Calculations on a sulfur-on-fluorine substitution in PNF₂ [Cmc2₁] (growth conditions giving the lowest defect formation energy) with r2SCAN+rVV10 with HSE06 band edges yield a ΔHf (EF = E_VBM + Eg/2) of 1.50 eV.
Calculations on AlCdAgTe₃ [Cm] with r2SCAN+rVV10 yield a volume per atom of 32 Å^3/atom.
Calculations on the (010) surface of Hf3Zr3In2 [Pmmm] (ending in Hf2Zr2 over HfZrIn2) with DFT (r2SCAN) yield an E_vac − EF of 4.0 eV.
With r2SCAN with HSE06 band edges, we obtain for a scandium vacancy in Sc₂YN₃ [P3̄m1] (remark: further charges may be stable) a ZPL position for electron capture by a center of charge +3 of 0.58 eV, a Franck–Condon shift for electron capture at charge +3 of 0.90 eV, a ⟨ħω⟩ (e⁻ capture, initial q = +3) of 47 meV, a lower bound on the Huang–Rhys factor S for electron capture in charge state +3 of 19.0 and a classical barrier for nonradiative electron capture in the +3 charge state of 0.03 eV.